Calculated properties

B6N3AsP2 in P31m by MACE-MPA-0 (machine-learned potential) → aggregate compressional wave velocity VP 9.444 km/s, shear sound speed (polycrystalline) 5.040 km/s, Debye temperature (elastic) 796.2 K
Sc2Ge2Te5 in P-3m1, Vac_Sc^× center, 36-atom host supercell, chemical potentials taken from the elemental phases by rev-vdW-DF2 → formation enthalpy 4.25 eV
TlBiSeTe(11-20) slab in R3m, thickness t = 8.7 Å by DFT (LDA) → ionisation energy 4.80 eV
Zn2SSe in P3m1, (11-20) surface, 7.8 Å film by DFT (LDA) → surface energy 0.56 J m-2
ordered SnS1.25Se0.75 in R3m by MACE-MPA-0 (machine-learned potential) → G_Hill 22.47 GPa, Young's modulus (Voigt–Reuss–Hill average) 55.40 GPa, c11 69.14 GPa, c12 20.65 GPa, c13 14.81 GPa, c33 72.12 GPa
ordered InP0.125Sb0.875 in P1, Vac_Sb^× center (site 5 of 7), 32-atom host supercell, chemical potentials taken from the elemental phases by DFT (PBEsol) → formation enthalpy 1.99 eV
ordered TaGa0.5Al0.5(110) slab in Pmmm, thickness t = 4.6 Å by DFT (PBE) (remark: doubtful: it includes the strain energy of another functional's geometry) → surface energy 1.68 J m-2
BaCd2P2(11-20) slab in P-3m1, thickness t = 6.7 Å by HSE06@PBE → electron affinity χ 3.08 eV
ordered AlP0.2As0.8(100) slab in Imm2, thickness t = 8.0 Å by HSE06@PBE → calculated VBM–CBM gap 1.93 eV
BaNa2S2 in P-3m1, P substituting for S, 1 in 12 by PET-OMat-S (machine-learned potential) → substitutional energy 3.04 eV
monoclinic Ga2O3(100) slab, thickness t = 11.9 Å by PBE0@PBE → ionisation energy 8.78 eV
HgMg4S5 in Cm, P substituting for S (site 2 of 5), 1 in 15 by DFT (r2SCAN) (remark: doubtful: the moment doesn't fit the electron count, so bands are partly filled on this k-mesh) → total magnetization of the cell 0.555 Bohr magnetons, largest atomic spin magnetic moment 0.109 Bohr magnetons
In2AlSb3(100) slab in I-4m2, thickness t = 4.5 Å by PBE+D3(BJ) → electron affinity χ 3.53 eV
Al2TeSe, Pb substituting for Al (next to 1 Al and 3 Te) in a sheet, 1 in 18 by PET-OMat-S (machine-learned potential) → substitutional energy 1.09 eV
FeSi-type RhGe(001) slab, thickness t = 4.8 Å by DFT (r2SCAN) (remark: doubtful) → DOS within ~0.2 eV of EF 0.270 states/eV per atom
Fe2PtPd in Pmmm, (110) surface, 4.3 Å film by DFT (PBE) → work function φ 4.80 eV
La2Ni4Zn3Ge3 in P6/mmm by DFT (PBE) (remark: doubtful: it includes the strain energy of another functional's geometry) → formation energy -0.41 eV per atom
MnCr2S4 in I41/amd by r²SCAN+rVV10 → calculated largest Eg near the Fermi energy 0.867 eV, calculated ε(lowest unoccupied) − ε(highest occupied) 0.867 eV
CoNiGeSi(010) slab in P2_1/m, thickness t = 8.1 Å by DFT (PBE) → mean nearest-neighbour distance 2.261 Å, vertical distance between the film's topmost and bottommost nuclei 6.576 Å, shortest interatomic contact 2.209 Å
La3LuO6(010) slab in Cm, thickness t = 7.7 Å by r²SCAN+D3(BJ) (remark: doubtful: it includes the strain energy of another functional's geometry) → surface energy 1.22 J m-2
Li2TaNbO6 in R3, W_Ta center, 1/4 substitution by DFT (PBEsol) (remark: doubtful) → total magnetization of the cell 0.331 Bohr magnetons, largest atomic spin magnetic moment 0.142 Bohr magnetons
SrCaTi2O6 in Cmcm, Fe_Ti center, x_Fe = 25% by DFT (PBEsol) → a-axis lattice constant 7.618 Å, unit cell dimension b 7.643 Å, lattice parameter c 7.654 Å, mean dopant–neighbour distance over the 6 closest atoms 1.885 Å, relative change in volume per atom -2.746 %
Nb7W in Im-3m by DFT (PBEsol) (remark: doubtful) → ΔE_mix vs. Im-3m Nb and Im-3m W -5.876 meV atom⁻¹
ordered W0.5Mo0.5, (001) slab, film thickness ~9 Å, {110}-oriented with respect to the parent cubic axes, Nb in place of the outermost Mo by DFT (PBE) → work function φ 4.62 eV